Relaxed structures from a DFT study of an N vacancy near the interface of Al2O3 on Al0.25Ga0.75N(0001)

They can include metastable forms and reference structures, such as a clean host or a free molecule. Learned potentials proposed many of the starting structures, and made any amorphous part.

A periodic cell (Al71Ga56H4N74O79, charge -1), relaxed in r2SCAN:
284
Lattice="11.4785 0 0 -0.4415 11.47 0 -0.3357 -0.4538 23.5157" pbc="T T T"
N 2.476 3.994 0.1
N 10.923 4.803 0.129
N 7.803 5.431 0.11
N 0.771 10.085 0.068
N 0.313 1.685 0.198
N 8.665 2.432 0.181
N 4.701 6.285 0.202
N 6.905 8.568 0.214
N 6.528 0.159 0.315
N 1.725 7.084 0.288
N 10.013 7.839 0.346
N 3.938 9.329 0.265
N 9.077 10.94 0.364
Al 5.131 1.433 0.673
Ga 2.146 2.174 0.714
Ga 4.271 4.454 0.723
Ga 10.434 3.017 0.772
Ga 7.136 3.656 0.761
Ga 1.197 5.257 0.815
Ga 9.532 5.986 0.843
Ga 6.54 6.719 0.827
Ga 2.541 10.614 0.765
Ga 10.931 11.343 0.821
Al 8.257 0.768 0.931
Al 3.485 7.568 0.856
Ga 0.335 8.347 0.866
Ga 8.648 9.098 0.928
Al 5.661 9.831 0.876
N 5.143 1.34 2.62
N 2.158 2.163 2.688
N 10.572 2.992 2.711
N 4.289 4.493 2.682
N 3.431 7.558 2.741
N 2.55 10.662 2.724
N 8.237 0.82 2.806
N 1.266 5.317 2.762
N 9.674 6.058 2.781
N 6.607 6.685 2.782
N 0.413 8.318 2.803
N 8.728 9.128 2.841
N 5.694 9.876 2.761
N 10.945 11.379 2.762
Ga 5.764 3.214 3.013
Al 6.513 0.208 3.333
Al 3.449 0.932 3.321
Ga 2.562 3.968 3.333
Ga 4.792 6.253 3.341
Ga 3.888 9.369 3.346
Ga 0.374 1.705 3.357
Ga 8.742 2.74 3.442
Ga 10.986 4.768 3.388
Al 1.708 7.052 3.377
Ga 10.083 7.838 3.396
Ga 6.977 8.524 3.415
Ga 0.811 10.124 3.402
Ga 9.141 10.959 3.405
Ga 7.989 5.297 3.45
N 5.719 3.231 5.142
N 6.543 0.182 5.238
N 3.43 0.904 5.244
N 0.34 1.728 5.323
N 2.575 3.977 5.291
N 4.822 6.317 5.306
N 1.688 7.043 5.278
N 3.858 9.391 5.301
N 8.831 2.467 5.409
N 10.961 4.713 5.359
N 7.852 5.575 5.404
N 10.062 7.854 5.351
N 7.007 8.567 5.369
N 0.846 10.138 5.351
N 9.189 10.846 5.358
Ga 5.215 1.471 5.838
Ga 4.379 4.487 5.83
Ga 8.304 0.687 5.932
Ga 2.127 2.195 5.937
Ga 7.445 3.741 5.916
Ga 1.259 5.258 5.948
Ga 9.646 6.04 5.947
Al 6.553 6.814 5.919
Ga 3.457 7.58 5.907
Ga 0.373 8.337 5.94
Al 8.753 9.094 5.933
Ga 5.652 9.878 5.905
Al 2.577 10.643 5.919
Ga -0.073 -0.072 5.963
Al 10.543 2.965 5.977
N 5.185 1.463 7.818
N 4.301 4.491 7.799
N 6.548 6.82 7.813
N 8.774 9.103 7.835
N 2.59 10.614 7.824
N -0.037 -0.045 7.928
N 8.303 0.705 7.902
N 2.083 2.232 7.923
N 10.534 2.913 7.889
N 7.455 3.704 7.886
N 1.282 5.231 7.932
N 9.652 6.021 7.891
N 3.454 7.627 7.868
N 0.372 8.323 7.894
N 5.603 9.883 7.862
Ga 5.65 3.241 8.434
Ga 4.776 6.294 8.402
Ga 6.979 8.628 8.44
Ga 6.515 0.204 8.488
Ga 3.428 0.932 8.492
Al 0.359 1.693 8.549
Al 8.77 2.453 8.457
Al 2.605 3.973 8.464
Ga 10.938 4.727 8.517
Ga 7.861 5.53 8.459
Ga 1.702 7.058 8.504
Ga 10.081 7.803 8.514
Al 3.877 9.382 8.465
Ga 0.832 10.104 8.535
Ga 9.213 10.89 8.503
N 4.781 6.278 10.329
N 8.793 2.471 10.351
N 5.617 3.274 10.377
N 2.674 3.984 10.385
N 7.829 5.54 10.418
N 6.954 8.704 10.379
N 3.871 9.418 10.367
N 6.471 0.212 10.46
N 3.387 0.894 10.474
N 0.323 1.685 10.501
N 10.896 4.7 10.492
N 1.709 7.033 10.486
N 10.079 7.767 10.464
N 0.869 10.05 10.506
N 9.231 10.888 10.454
Ga 7.42 3.719 10.914
Ga 1.256 5.202 10.891
Ga 6.519 6.868 10.949
Ga 5.138 1.519 11.028
Al 10.473 2.932 11.046
Al 4.398 4.565 10.986
Ga 3.512 7.6 10.966
Ga 8.762 9.113 11.003
Al 5.611 9.914 10.985
Ga 8.292 0.69 11.058
Ga 2.105 2.233 11.061
Ga 0.357 8.262 11.147
Al 2.571 10.606 11.109
Ga -0.044 -0.18 11.185
Ga 9.555 6.012 11.174
H 8.312 0.692 12.593
O 1.175 4.988 12.724
O 6.607 7.335 12.722
O 5.354 9.904 12.729
O 7.339 3.366 12.754
O 4.742 4.763 12.753
O 3.882 7.478 12.774
O 9.073 8.961 12.828
O 4.738 2.026 12.852
O 10.412 2.97 12.876
O 2.604 10.793 12.911
O 1.879 2.424 12.987
O 9.008 6.104 13.009
O -0.236 10.725 12.991
O 0.24 7.875 13.054
Al 5.692 3.388 13.63
Al 8.164 7.642 13.555
Al 8.763 2.844 13.747
Al 0.52 3.56 13.67
Al 5.332 8.283 13.691
Al 3.989 6.033 13.8
Al 0.835 6.369 13.785
Al 4.182 10.724 13.827
Al 10.58 9.194 13.948
Al 3.322 2.167 13.991
Al 1.141 11.165 14.193
O 8.675 1.274 14.622
O -0.368 5.343 14.593
O 2.408 6.171 14.649
O 5.529 0.402 14.822
Al 9.329 5.695 14.798
O 6.966 8.555 14.752
O 4.143 3.536 14.854
O 5.104 6.77 14.916
O 4.25 9.297 14.86
O 3.077 0.703 15.011
O 9.596 7.594 14.988
O 0.426 0.807 15.053
O 6.678 2.908 15.093
O 9.021 3.944 15.056
O 0.746 9.655 15.125
O 9.471 10.191 15.118
Al 10.157 0.446 15.255
Al 7.031 1.084 15.443
O 0.863 3.355 15.405
O 7.515 5.842 15.529
Al 7.998 9.541 15.844
Al 6.507 7.23 16.014
Al 7.484 4.132 16.19
Al -0.122 4.741 16.332
Al 4.489 0.757 16.369
Al 2.35 6.353 16.417
O 7.251 11.003 16.411
Al 0.541 1.929 16.555
Al 4.335 3.857 16.603
Al 4.026 9.025 16.55
O 2.51 8.102 16.72
O 10.294 1.282 16.774
O 9.738 5.689 16.817
Al 0.979 9.105 16.774
O 0.729 6.155 16.858
Al 9.64 7.47 16.908
O 6.135 1.333 17.045
O 7.978 8.165 16.978
O 3.794 2.266 17.158
O 5.917 4.417 17.244
O 5.304 7.944 17.224
O 3.254 5.12 17.287
O 10.792 8.781 17.297
O 3.941 10.651 17.291
O -0.227 3.408 17.544
O 8.475 3.697 17.666
Al 7.143 0.277 17.94
O 1.481 1.315 17.992
Al 9.592 2.376 17.952
O 1.544 9.792 18.362
O 8.471 1.097 18.648
Al 9.057 5.246 18.556
Al 3.237 2.232 18.852
O 9.704 7.135 18.86
Al 5.051 7.58 18.949
Al 10.244 9.202 18.975
Al 1.49 -0.096 19.091
Al 5.872 4.552 19.077
O 5.878 10.696 19.097
O 2.066 3.609 19.187
Al 2.896 5.226 19.243
O 8.648 10.013 19.221
Al 4.059 10.557 19.215
O -0.669 10.921 19.167
Al 0.244 3.378 19.334
O 4.62 5.921 19.299
O 3.718 8.722 19.258
O 3.369 0.494 19.441
O 1.654 6.567 19.357
O 10.534 2.063 19.482
O 4.759 3.192 19.532
O 10.62 4.859 19.471
Al 1.92 8.366 19.538
Al 9.819 0.392 19.583
O 7.517 5.127 19.572
Al -0.214 6.579 19.703
Al 7.08 9.596 19.748
O 6.478 7.999 19.818
O 0.088 8.435 19.968
O 1.538 -0.369 21.003
O 6.697 2.01 21.173
O 0.501 3.546 21.207
O 3.018 5.032 21.171
O 3.948 10.524 21.187
O 9.253 0.528 21.31
O 3.276 2.175 21.319
Al 5.181 2.835 21.391
O 5.771 4.687 21.389
O 2.024 8.579 21.357
Al 3.124 0.361 21.536
O 8.913 3.766 21.476
Al 7.561 5.022 21.538
O 10.779 6.288 21.462
O 7.2 9.663 21.52
O 7.985 6.818 21.635
O 4.794 7.557 21.6
O 9.975 9.194 21.64
Al 0.436 9.505 21.638
Al 2.189 3.55 21.741
Al 10.559 4.468 21.746
Al 8.287 2.05 21.801
Al 6.595 7.973 21.786
Al 4.445 5.806 21.854
Al 3.645 8.921 21.919
Al 9.592 7.454 22.04
Al 8.706 10.4 22.061
H -0.033 1.204 22.692
H 6.267 -0.334 22.809
H 1.36 6.655 22.783
N 5.093 2.684 23.371
N 3.103 0.413 23.503

A periodic cell (Al71Ga56H4N74O79, net moment 1 μB), relaxed in r2SCAN:
284
Lattice="11.4785 0 0 -0.4415 11.47 0 -0.3357 -0.4538 23.5157" pbc="T T T"
N 3.46 0.876 0.003
N 2.499 3.997 0.111
N 10.933 4.801 0.115
N 7.818 5.457 0.104
N 0.782 10.089 0.065
N 0.327 1.686 0.196
N 8.686 2.42 0.165
N 4.704 6.287 0.204
N 6.91 8.576 0.203
N 6.528 0.161 0.317
N 1.727 7.084 0.281
N 10.021 7.84 0.338
N 3.941 9.329 0.259
N 9.089 10.934 0.348
Ga 7.228 3.683 0.639
Al 5.145 1.438 0.701
Ga 2.158 2.176 0.716
Ga 4.287 4.464 0.745
Ga 10.454 3.018 0.756
Ga 1.206 5.257 0.805
Ga 9.553 5.992 0.825
Ga 6.534 6.74 0.808
Al 3.483 7.572 0.849
Ga 2.549 10.617 0.761
Ga 10.94 11.342 0.812
Al 8.264 0.745 0.906
Ga 0.341 8.35 0.857
Ga 8.654 9.096 0.914
Al 5.661 9.83 0.868
N 5.159 1.371 2.645
N 2.149 2.167 2.692
N 10.53 2.987 2.704
N 4.314 4.489 2.703
N 3.416 7.558 2.736
N 2.551 10.667 2.722
N 8.232 0.776 2.784
N 1.255 5.309 2.757
N 9.641 6.031 2.772
N 6.574 6.72 2.763
N 0.401 8.311 2.797
N 8.723 9.115 2.829
N 5.68 9.881 2.754
N 10.943 11.378 2.754
Ga 5.715 3.204 3.179
Al 6.507 0.194 3.339
Al 3.44 0.934 3.33
Ga 2.556 3.969 3.338
Ga 3.877 9.367 3.348
Ga 0.363 1.703 3.356
Ga 8.724 2.623 3.405
Ga 10.972 4.759 3.386
Ga 7.914 5.385 3.414
Ga 4.772 6.269 3.35
Al 1.695 7.049 3.375
Ga 10.073 7.826 3.39
Ga 6.967 8.547 3.414
Ga 0.807 10.12 3.399
Ga 9.151 10.933 3.401
N 6.532 0.179 5.238
N 3.417 0.902 5.247
N 5.689 3.223 5.199
N 0.324 1.727 5.316
N 2.561 3.976 5.291
N 10.946 4.709 5.348
N 4.809 6.316 5.307
N 1.677 7.039 5.274
N 10.047 7.845 5.341
N 3.848 9.389 5.299
N 0.835 10.133 5.345
N 8.804 2.475 5.363
N 7.832 5.556 5.362
N 6.998 8.562 5.362
N 9.179 10.844 5.35
Ga 8.293 0.681 5.933
Ga 5.195 1.448 5.87
Ga 2.112 2.193 5.941
Ga 7.43 3.737 5.931
Ga 4.35 4.498 5.859
Ga 9.631 6.033 5.937
Al 6.54 6.811 5.917
Ga 3.442 7.581 5.913
Ga 0.36 8.332 5.939
Al 8.744 9.09 5.934
Ga 5.641 9.871 5.912
Al 2.563 10.637 5.922
Ga -0.081 -0.077 5.963
Al 10.526 2.963 5.965
Ga 1.243 5.257 5.951
N 5.175 1.455 7.831
N 4.289 4.492 7.811
N 6.543 6.813 7.805
N 8.765 9.101 7.83
N 2.58 10.61 7.824
N -0.047 -0.048 7.923
N 8.296 0.706 7.893
N 2.071 2.23 7.921
N 10.516 2.909 7.873
N 7.448 3.701 7.883
N 1.269 5.228 7.927
N 9.636 6.016 7.877
N 3.445 7.625 7.867
N 0.361 8.319 7.889
N 5.595 9.879 7.862
Ga 5.64 3.238 8.441
Ga 4.769 6.296 8.409
Ga 6.972 8.623 8.443
Ga 6.509 0.198 8.496
Ga 3.413 0.927 8.502
Al 0.346 1.69 8.547
Al 8.762 2.45 8.466
Al 2.591 3.971 8.472
Ga 10.925 4.723 8.514
Ga 7.852 5.528 8.469
Ga 1.692 7.056 8.507
Ga 10.071 7.799 8.512
Al 3.868 9.38 8.469
Ga 0.821 10.099 8.537
Ga 9.205 10.887 8.505
N 4.776 6.278 10.33
N 8.787 2.468 10.353
N 5.613 3.272 10.378
N 2.666 3.982 10.386
N 7.823 5.538 10.42
N 6.948 8.7 10.378
N 3.865 9.416 10.367
N 6.467 0.208 10.461
N 3.38 0.892 10.476
N 0.315 1.683 10.497
N 10.888 4.698 10.485
N 1.703 7.031 10.483
N 10.072 7.763 10.459
N 0.861 10.048 10.504
N 9.224 10.886 10.451
Ga 7.415 3.717 10.919
Ga 1.248 5.201 10.892
Ga 5.133 1.516 11.03
Al 10.469 2.931 11.048
Al 4.393 4.564 10.986
Ga 6.512 6.865 10.956
Ga 3.505 7.598 10.972
Ga 8.756 9.11 11.004
Al 5.604 9.91 10.988
Ga 8.287 0.686 11.065
Ga 2.096 2.231 11.063
Ga 0.35 8.26 11.147
Al 2.563 10.602 11.111
Ga -0.05 -0.181 11.187
Ga 9.55 6.011 11.175
H 8.31 0.687 12.6
O 4.748 4.765 12.748
O 1.174 4.99 12.723
O 6.604 7.337 12.725
O 5.348 9.902 12.73
O 7.343 3.365 12.754
O 3.879 7.475 12.777
O 9.072 8.959 12.827
O 4.74 2.025 12.851
O 10.414 2.973 12.875
O 2.6 10.788 12.909
O 1.876 2.424 12.987
O 9.009 6.105 13.008
O -0.239 10.727 12.992
O 0.239 7.876 13.05
Al 5.696 3.389 13.626
Al 8.162 7.643 13.557
Al 8.768 2.846 13.748
Al 0.521 3.563 13.671
Al 5.328 8.285 13.694
Al 3.991 6.029 13.802
Al 0.839 6.373 13.784
Al 4.177 10.728 13.829
Al 10.579 9.193 13.949
Al 3.323 2.168 13.987
Al 1.144 11.161 14.19
O 8.687 1.277 14.626
O -0.361 5.348 14.596
O 2.408 6.171 14.655
O 5.542 0.398 14.819
O 4.142 3.545 14.841
Al 9.335 5.698 14.794
O 6.968 8.556 14.755
O 5.104 6.769 14.919
O 4.247 9.299 14.863
O 3.092 0.696 15.002
O 9.602 7.595 14.988
O 0.436 0.804 15.061
O 6.682 2.909 15.089
O 9.028 3.947 15.056
O 0.752 9.653 15.124
O 9.476 10.19 15.12
Al 10.165 0.444 15.26
Al 7.041 1.085 15.44
O 0.864 3.354 15.406
O 7.524 5.846 15.525
Al 8.001 9.542 15.845
Al 6.51 7.23 16.012
Al 7.495 4.135 16.181
Al -0.116 4.741 16.332
Al 4.504 0.754 16.357
Al 2.353 6.353 16.422
O 7.262 11.008 16.414
Al 0.548 1.929 16.555
Al 4.341 3.864 16.585
Al 4.03 9.027 16.553
O 2.514 8.102 16.733
O 10.305 1.278 16.784
O 9.745 5.69 16.82
Al 0.988 9.112 16.774
O 0.736 6.147 16.876
Al 9.647 7.472 16.904
O 6.142 1.337 17.043
O 7.986 8.168 16.982
O 3.805 2.269 17.132
O 5.922 4.423 17.227
O 5.31 7.946 17.225
O 3.261 5.117 17.292
O 10.803 8.778 17.3
O 3.946 10.657 17.295
O -0.218 3.41 17.55
O 8.479 3.7 17.667
Al 7.151 0.284 17.938
O 1.503 1.326 17.998
Al 9.599 2.38 17.953
O 1.558 9.803 18.366
Al 9.069 5.248 18.552
O 8.474 1.105 18.656
Al 3.235 2.228 18.808
O 9.713 7.125 18.865
Al 5.059 7.581 18.946
Al 5.874 4.548 19.046
Al 10.259 9.204 18.973
Al 1.504 -0.09 19.099
O 5.888 10.701 19.096
O 2.083 3.599 19.203
Al 2.909 5.223 19.241
O 8.664 10.017 19.222
Al 4.07 10.566 19.214
O -0.652 10.922 19.173
Al 0.257 3.369 19.336
O 4.634 5.919 19.305
O 3.731 8.727 19.267
O 1.669 6.565 19.363
O 3.382 0.515 19.461
O 10.542 2.061 19.486
O 4.768 3.192 19.522
O 10.626 4.849 19.494
Al 1.932 8.367 19.532
Al 9.83 0.389 19.572
O 7.515 5.124 19.567
Al -0.198 6.578 19.698
Al 7.091 9.597 19.736
O 6.487 8 19.815
O 0.101 8.435 19.963
O 1.556 -0.354 21.014
O 6.696 2.007 21.206
O 0.519 3.53 21.215
O 3.027 5.034 21.174
O 3.965 10.529 21.192
O 9.268 0.527 21.303
O 3.347 2.192 21.387
Al 5.186 2.843 21.383
O 5.777 4.677 21.414
O 2.033 8.584 21.353
Al 3.151 0.369 21.541
O 8.915 3.766 21.471
Al 7.568 5.031 21.494
O 10.798 6.29 21.462
O 7.211 9.665 21.51
O 7.995 6.818 21.628
O 4.804 7.556 21.602
O 9.991 9.193 21.635
Al 0.45 9.511 21.631
Al 2.21 3.552 21.745
Al 10.572 4.468 21.717
Al 8.31 2.041 21.769
Al 6.604 7.978 21.77
Al 4.452 5.809 21.851
Al 3.655 8.922 21.909
Al 9.605 7.454 22.027
Al 8.72 10.394 22.044
H -0.015 1.208 22.69
H 6.243 -0.325 22.808
H 1.36 6.655 22.776
N 5.15 2.699 23.46

A periodic cell (Al71Ga56H4N74O79, charge -4, net moment 1 μB), relaxed in r2SCAN:
284
Lattice="11.4785 0 0 -0.4415 11.47 0 -0.3357 -0.4538 23.5157" pbc="T T T"
N 2.522 3.992 0.113
N 0.794 10.09 0.062
N 0.332 1.694 0.218
N 8.706 2.44 0.177
N 10.963 4.801 0.159
N 4.727 6.278 0.196
N 6.924 8.603 0.191
N 6.547 0.165 0.282
N 1.749 7.077 0.294
N 10.053 7.87 0.325
N 3.952 9.326 0.267
N 9.107 10.943 0.339
Al 5.16 1.448 0.655
Ga 2.166 2.175 0.727
Ga 10.434 3.017 0.828
Ga 4.356 4.425 0.753
Ga 1.236 5.244 0.847
Ga 9.567 6.015 0.837
Ga 6.577 6.738 0.804
Ga 2.561 10.625 0.768
Ga 10.949 11.348 0.828
Al 8.275 0.769 0.92
Ga 7.243 3.81 0.872
Al 3.511 7.555 0.865
Ga 0.365 8.352 0.874
Ga 8.671 9.109 0.922
Al 5.677 9.849 0.877
N 5.096 1.256 2.572
N 2.143 2.151 2.697
N 4.39 4.418 2.709
N 6.59 6.758 2.749
N 3.437 7.528 2.743
N 2.545 10.637 2.721
N 8.255 0.671 2.772
N 10.48 2.965 2.753
N 1.289 5.28 2.784
N 9.736 6.086 2.762
N 0.439 8.313 2.806
N 8.747 9.096 2.832
N 5.684 9.872 2.757
N 10.956 11.365 2.766
Ga 5.947 3.052 3.124
Al 6.507 0.204 3.319
Al 3.438 0.909 3.316
Ga 2.623 3.945 3.34
Ga 7.973 5.276 3.272
Ga 4.824 6.213 3.335
Ga 3.892 9.348 3.34
Ga 0.333 1.712 3.361
Ga 10.961 4.732 3.385
Al 1.716 7.028 3.381
Ga 10.105 7.83 3.4
Ga 6.977 8.539 3.408
Ga 0.816 10.114 3.407
Ga 9.152 10.918 3.398
Ga 8.464 2.665 3.467
N 6.523 0.173 5.24
N 3.415 0.885 5.248
N 0.33 1.717 5.331
N 5.646 3.221 5.3
N 2.56 3.967 5.302
N 4.812 6.306 5.311
N 1.682 7.033 5.283
N 3.848 9.38 5.301
N 10.945 4.701 5.361
N 7.834 5.56 5.353
N 10.056 7.845 5.356
N 7.002 8.561 5.37
N 0.837 10.126 5.359
N 9.182 10.83 5.363
N 8.812 2.45 5.457
Ga 8.289 0.674 5.934
Ga 5.193 1.455 5.876
Ga 2.117 2.184 5.936
Ga 7.416 3.738 5.904
Ga 4.347 4.488 5.878
Ga 1.239 5.243 5.941
Ga 9.609 6.019 5.916
Al 6.553 6.794 5.9
Ga 3.455 7.568 5.906
Ga 0.365 8.323 5.943
Al 8.746 9.081 5.933
Ga 5.644 9.87 5.902
Al 2.567 10.63 5.92
Ga -0.085 -0.081 5.963
Al 10.52 2.952 5.966
N 4.271 4.501 7.85
N 6.534 6.811 7.81
N 8.761 9.094 7.839
N 2.579 10.603 7.829
N -0.048 -0.052 7.934
N 8.287 0.688 7.914
N 5.167 1.44 7.86
N 2.072 2.224 7.934
N 10.522 2.903 7.891
N 7.442 3.703 7.904
N 1.267 5.223 7.933
N 9.637 6.011 7.88
N 3.444 7.624 7.876
N 0.361 8.314 7.901
N 5.589 9.873 7.869
Al 8.755 2.447 8.443
Ga 5.634 3.237 8.43
Ga 4.765 6.294 8.416
Ga 6.966 8.616 8.435
Ga 6.504 0.19 8.502
Ga 3.41 0.919 8.508
Al 0.345 1.69 8.547
Al 2.583 3.967 8.481
Ga 10.923 4.717 8.51
Ga 7.85 5.522 8.458
Ga 1.691 7.046 8.506
Ga 10.068 7.787 8.509
Al 3.865 9.376 8.47
Ga 0.82 10.095 8.538
Ga 9.201 10.881 8.502
N 8.778 2.462 10.35
N 5.601 3.268 10.393
N 2.66 3.974 10.405
N 7.818 5.537 10.428
N 4.772 6.276 10.352
N 6.94 8.699 10.383
N 3.862 9.417 10.381
N 6.465 0.203 10.48
N 3.375 0.883 10.494
N 0.307 1.681 10.505
N 10.88 4.688 10.494
N 1.697 7.022 10.497
N 10.066 7.758 10.468
N 0.863 10.045 10.516
N 9.223 10.878 10.456
Ga 7.406 3.712 10.91
Ga 1.236 5.191 10.893
Ga 5.126 1.513 11.037
Al 10.456 2.925 11.04
Al 4.383 4.559 10.994
Ga 6.512 6.864 10.951
Ga 3.496 7.595 10.972
Ga 8.753 9.104 10.995
Al 5.602 9.91 10.989
Ga 8.288 0.683 11.054
Ga 2.089 2.222 11.065
Al 2.559 10.602 11.126
Ga -0.052 -0.184 11.183
Ga 9.546 6.001 11.183
Ga 0.345 8.254 11.151
H 8.324 0.696 12.59
O 1.15 4.969 12.733
O 6.593 7.335 12.731
O 5.354 9.904 12.739
O 7.317 3.362 12.763
O 4.715 4.751 12.779
O 3.873 7.486 12.786
O 9.057 8.963 12.831
O 4.724 2.021 12.878
O 10.394 2.96 12.881
O 2.599 10.806 12.94
O 1.868 2.405 13.003
O 8.977 6.099 13.034
O -0.246 10.712 12.997
O 0.22 7.874 13.078
Al 5.675 3.383 13.645
Al 8.152 7.644 13.555
Al 8.745 2.848 13.745
Al 0.513 3.53 13.661
Al 5.323 8.281 13.692
Al 3.974 6.039 13.803
Al 0.814 6.357 13.782
Al 4.184 10.723 13.834
Al 10.567 9.196 13.943
Al 3.308 2.162 14.014
Al 1.124 11.177 14.197
O 8.639 1.275 14.618
O -0.39 5.355 14.607
O 2.392 6.163 14.648
O 5.492 0.407 14.849
Al 9.309 5.696 14.813
O 6.952 8.555 14.759
O 4.132 3.504 14.905
O 5.091 6.77 14.922
O 4.247 9.294 14.863
O 0.389 0.824 15.02
O 9.57 7.603 14.998
O 3.038 0.73 15.066
O 6.66 2.91 15.109
O 8.998 3.943 15.061
O 0.74 9.675 15.135
O 9.453 10.197 15.116
Al 10.129 0.453 15.236
O 0.855 3.357 15.397
Al 7.001 1.088 15.451
O 7.492 5.834 15.566
Al 7.985 9.544 15.847
Al 6.493 7.232 16.02
Al 7.465 4.124 16.211
Al -0.123 4.738 16.326
Al 4.448 0.777 16.42
Al 2.345 6.352 16.413
O 7.231 11.005 16.41
Al 0.525 1.918 16.54
Al 4.017 9.024 16.551
O 10.263 1.293 16.748
Al 4.319 3.834 16.656
O 2.501 8.1 16.704
O 9.732 5.702 16.807
Al 0.974 9.11 16.771
O 0.731 6.141 16.873
Al 9.629 7.484 16.908
O 7.964 8.172 16.983
O 6.126 1.34 17.059
O 5.294 7.943 17.223
O 3.793 2.27 17.288
O 5.911 4.391 17.288
O 3.266 5.143 17.286
O 10.786 8.79 17.287
O 3.945 10.642 17.29
O -0.235 3.4 17.526
O 8.48 3.701 17.669
Al 7.148 0.29 17.944
O 1.416 1.258 17.938
Al 9.603 2.385 17.947
O 1.543 9.778 18.353
Al 9.078 5.258 18.538
O 8.486 1.1 18.639
O 9.711 7.158 18.846
Al 5.048 7.582 18.949
Al 10.242 9.196 18.979
Al 1.492 -0.1 19.062
Al 3.31 2.257 19.051
O 2.076 3.634 19.141
Al 5.903 4.573 19.123
O 5.878 10.711 19.095
Al 2.895 5.242 19.241
O 3.715 8.718 19.242
O 8.646 10.019 19.187
Al 4.064 10.546 19.215
O -0.669 10.91 19.162
Al 0.259 3.4 19.322
O 4.627 5.922 19.293
O 3.368 0.454 19.4
O 10.654 4.89 19.401
O 1.669 6.578 19.354
O 10.551 2.076 19.473
Al 1.922 8.372 19.54
Al 9.838 0.403 19.576
O 4.83 3.186 19.626
O 7.556 5.169 19.553
Al -0.204 6.583 19.687
Al 7.087 9.613 19.737
O 6.468 8.028 19.801
O 0.099 8.426 19.955
O 1.536 -0.397 20.976
O 6.82 2.034 21.118
O 3.078 2.133 21.15
O 0.515 3.602 21.191
O 3.048 5.025 21.162
O 3.942 10.517 21.176
O 9.308 0.541 21.3
O 5.838 4.742 21.349
Al 5.364 2.893 21.433
O 10.793 6.29 21.446
O 2.034 8.57 21.355
Al 3.095 0.353 21.529
O 8.973 3.804 21.453
Al 7.637 5.107 21.524
O 8.034 6.92 21.545
O 7.217 9.702 21.497
O 4.808 7.563 21.588
O 10.003 9.22 21.605
Al 0.448 9.506 21.643
Al 8.372 2.086 21.824
Al 2.194 3.558 21.761
Al 10.594 4.486 21.807
Al 6.615 8.01 21.784
Al 4.471 5.806 21.861
Al 3.653 8.918 21.93
Al 9.627 7.485 22.028
Al 8.731 10.418 22.05
H -0.033 1.223 22.713
H 6.289 -0.332 22.778
H 1.38 6.639 22.789
N 5.106 2.679 23.3
N 3.113 0.421 23.474
N 7.547 5.107 23.479
